LDA gives Ba2P2O7 (C2/m) a theoretical band gap E_g of 4.54 eV.
PET-OMAD-S (machine-learned potential) predicts that AlIn5N4P2 (R3) (remark: without LO-TO splitting) has a top zone-centre optical mode of 552 cm-1.
SevenNet-l3i5 (machine-learned potential) gives Cu3SO4F (P-43m) a V/N of 11.2 Å^3/atom.
PBEsol predicts that PdIr3Ce2Si4 (P-4m2) (at 7.5 gigapascals) has a relative change in volume ΔV/V_0 of -3.885 %.
PET-OMat-S (machine-learned potential) predicts that Al7PSb6 (I-4m2) has a wavenumber of the lowest-lying optical phonon at the Brillouin zone centre (negative if imaginary) of 42.10 cm-1.
MACE-MPA-0 (machine-learned potential) gives Rh4PdNi (Amm2) an arithmetic mean of the Voigt and Reuss shear moduli of 84.36 GPa, an aggregate Young's modulus Y (VRH) of 224.8 GPa, a Poisson's ratio (Voigt–Reuss–Hill average) of 0.332, a polycrystalline P-wave velocity of 5.401 km s⁻¹, a polycrystalline shear wave velocity of 2.708 km s⁻¹ and a Debye characteristic temperature from elastic data of 376.3 K.
r²SCANh predicts that MnGeBr4 (C2/m) (in the MnGeCl4 lattice) has a max. atomic spin moment m_s of 4.588 Bohr magnetons.
PBEsol gives PdCaPO6 (P312) a wavenumber of the lowest-lying optical phonon at the Brillouin zone centre (negative if imaginary) of 188.8 cm-1.